First-principles data

Ru2B3 (No. 194), (10-10) slab, thickness t = 7.5 Å by r2SCAN+D3(BJ)-ATM => D(E) averaged from about 0.2 eV below to about 0.2 eV above EF 0.369 states/eV per atom